Simulation summary

Pt₄NiCd (P4/mmm, no. 123) by LDA => lowest optical-branch frequency at the BZ center (negative for an imaginary mode) 58.12 cm-1
Pb2Cd2SeTe3 (I4/mmm) by PET-MAD-S 1.6 (machine-learned potential) => lowest optical-branch frequency at the BZ center (negative for an imaginary mode) -50.77 cm-1
PbGeO₄ (Cmmm, no. 65) by SevenNet-0 (machine-learned potential) => lowest optical-branch frequency at the BZ center (negative for an imaginary mode) 108.4 cm-1
AuCu₂Al₃ (P4/mmm, no. 123) by SevenNet-0 (machine-learned potential) => lowest optical-branch frequency at the BZ center (negative for an imaginary mode) 47.93 cm-1
ordered MnGe₀.₅Sn₀.₅ (P4/mmm, no. 123) by LDA (remark: not the ground state; doubtful: it relaxed to a cell whose proportions differ from the given one's by over 8%) => lowest optical-branch frequency at the BZ center (negative for an imaginary mode) 115.2 cm-1
PbZn2O3 (Immm) by SevenNet-l3i5 (machine-learned potential) => lowest optical-branch frequency at the BZ center (negative for an imaginary mode) -136.1 cm-1
Na₂ZnBr₂I₂ (P1, no. 1) by r²SCAN => lowest optical-branch frequency at the BZ center (negative for an imaginary mode) 30.57 cm-1, mean electronic dielectric constant ε∞ 2.821, orientationally averaged refractive index in the long-wavelength limit 1.680
Y₂CoPt (P4/mmm, no. 123) by PBEsol => lowest optical-branch frequency at the BZ center (negative for an imaginary mode) 93.01 cm-1
Ca₂AgBiS₄ (P2/m, no. 10) by PET-MAD-S 1.6 (machine-learned potential) => lowest optical-branch frequency at the BZ center (negative for an imaginary mode) 20.90 cm-1
VPO₅ (P4₂/mbc, no. 135), +2% uniaxial strain along [001] by PBEsol => lowest optical-branch frequency at the BZ center (negative for an imaginary mode) 36.77 cm-1, mean electronic dielectric constant ε∞ 4.120, orientationally averaged refractive index in the long-wavelength limit 2.030, refractive index difference ne − no 0.199
Ag₃Rh₃Ir₆Al₄ (Cm, no. 8) by r²SCAN => lowest optical-branch frequency at the BZ center (negative for an imaginary mode) 66.43 cm-1
ZrIr₂Si₃ (I4/mmm, no. 139) by SevenNet-l3i5 (machine-learned potential) => lowest optical-branch frequency at the BZ center (negative for an imaginary mode) -79.89 cm-1
Sr2IrCu (R3m) by PET-OMat-S (machine-learned potential) => lowest optical-branch frequency at the BZ center (negative for an imaginary mode) 82.81 cm-1
ordered Hg₀.₅Mg₀.₅S₀.₇₅Te₀.₂₅ (Cm, no. 8) by SevenNet-l3i5 (machine-learned potential) => lowest optical-branch frequency at the BZ center (negative for an imaginary mode) 27.34 cm-1
W2Fe3P (P63/mmc) by PET-OMat-S (machine-learned potential) => lowest optical-branch frequency at the BZ center (negative for an imaginary mode) 79.93 cm-1
Sc₅Pt₄Sn (P4/mmm, no. 123) by PET-OMat-S (machine-learned potential) => lowest optical-branch frequency at the BZ center (negative for an imaginary mode) 32.78 cm-1